Within GGA-PBEsol, Pd3Sn in Pmmn is found to have a min. optical phonon freq. at Γ (imag. as negative) of 69.95 cm^-1.
Mg6SeTe5 in R3 (biaxially strained by +1% in the (10-10) plane) was studied in PET-OMat-S (machine-learned potential), where its min. optical phonon freq. at Γ (imag. as negative) equals 42.26 cm^-1.
SrAl2C2 in P-3m1 was studied in r2SCAN meta-GGA, where its min. optical phonon freq. at Γ (imag. as negative) equals 145.3 cm^-1, its lattice thermal conductivity (κxx + κyy + κzz)/3 at 300 K equals 21.27 W/(m K), its lattice thermal conductivity perpendicular to the c axis at 300 K equals 24.58 W/(m K) and its Tr(κL)/3 at 300 K with zero isotopic mass variance equals 21.47 W/(m K).
Ga2InN2As in P3m1 was studied in SOGGA, where its min. optical phonon freq. at Γ (imag. as negative) equals 63.62 cm^-1.
BSi2As in I-42d was studied in PET-OMAD-S (machine-learned potential), where its min. optical phonon freq. at Γ (imag. as negative) equals 142.9 cm^-1.
AgNi2VS4 in P-42m was studied in MACE-MPA-0 (machine-learned potential), where its min. optical phonon freq. at Γ (imag. as negative) equals 46.43 cm^-1.
Within GGA-PBEsol, ZrPdTe4 in P-3m1 is found to have a min. optical phonon freq. at Γ (imag. as negative) of 30.33 cm^-1, a phonon contribution to the basal-plane electrical resistivity at 300 K of 33.02 uOhm cm, a c-axis electron-phonon resistivity at 300 K of 58.77 uOhm cm, an e-ph coupling constant of 0.294 and an electronic MFP λe (T = 300 K) of 10.92 nm.
Measurements on unstrained BeO (P63mc) find a refractive index of 1.724 (at 589 nm). Measurements on unstrained BeO (wurtzite, P63mc) find an electronic permittivity of 2.95. Within DFT-LDA, bromellite (beryllia) (biaxially strained by -1% in the (10-10) plane) is found to have a min. optical phonon freq. at Γ (imag. as negative) of 330.2 cm^-1, an orientationally averaged electronic relative permittivity εr,∞ of 3.098 and an isotropically averaged refractive index n(λ → ∞) of 1.760.